LiCaAs (space group Pnma) by G₀W₀@r²SCAN -> lowest direct E$_{g}$^QP (G0W0 from r2SCAN) 2.35 eV, energy difference between the lowest direct and fundamental quasiparticle gaps (G₀W₀, r²SCAN starting point) 0.00 eV
rock-salt RbBr, gap: G0W0 by the Bethe-Salpeter equation (on r²SCAN's bands, from G0W0's gap) -> computed excitation energy of the lowest bright exciton (using the G0W0 quasiparticle gap) 6.46 eV
LaIr$_{2}$B$_{2}$ (space group Fddd) by r²SCAN -> formation energy -0.85 eV atom⁻¹
CdI2-type SiS$_{2}$ by r²SCAN+rVV10 -> effective hole mass m$_{h}$* along the direction of largest mass 4.39 m₀, energy separation to the next band at the valence band maximum 0.22 eV, smallest splitting between the lowest and next conduction bands near the conduction band minimum 3.51 eV, minimum splitting between the top two valence bands near the VBM 0.10 eV
La$_{2}$Ga$_{2}$I (space group P6$_{3}$/mmc) by r²SCAN+rVV10 -> cell volume per atom 27.9 Å^3/atom
CsBr$_{2}$F (space group P4mm) by r²SCAN+rVV10 -> net magnetic moment μ 0.00 μB/atom
LuYB$_{4}$ (space group P6/mmm) by r²SCAN -> formation energy -0.70 eV atom⁻¹
KLaSe$_{3}$ (space group Pmmn) by r²SCAN+rVV10 -> formation energy -1.66 eV atom⁻¹
LiAl$_{7}$Si$_{2}$N$_{10}$ (space group P2$_{1}$) by r²SCAN -> electron density-of-states effective mass 0.43 m₀, electron effective mass in the lightest direction 0.34 m₀, electron effective mass in the heaviest direction 1.27 m₀, energy of the next band above the CBM at the same k-point, relative to the CBM 0.56 eV, hole density-of-states effective mass 11.00 m₀, hole effective mass in the lightest direction 5.21 m₀
GaAlN2 (space group Pmc21) by r²SCAN -> electron effective mass m* 0.26 m₀
DyYO2Se (space group P-3m1), temperature: 300 by Boltzmann equation in PET-OMat, on a structure that the potential relaxed and DFT didn't -> coherence fraction κ$_{C}$/κ$_{L}$ at 300 K (MLIP, BTE) 2 %, 4-phonon scattering normalised by total scattering for heat-transporting modes at 300 K (phonon Boltzmann equation, MLFF) 6 %, κ-weighted median phonon MFP (MLIP, BTE, 300 K) 30.8 nm
Sc$_{3}$CdN (space group Pm$\bar{3}$m) by r²SCAN -> computed band gap 0.00 eV
ScHfAsS$_{2}$ (space group Fddd) by HSE06 -> computed band gap 0.00 eV
CrP2H (space group R-3m) by r²SCAN+rVV10 -> static k value 22.6
KBeBr2Cl (space group C2/m) by r²SCAN, of the electrons alone -> optical birefringence 0.064, index of refraction (n) 1.642
InNbOF$_{4}$ (space group C2) by r²SCAN+rVV10 -> computed minimum vertical gap between the valence and conduction bands 3.08 eV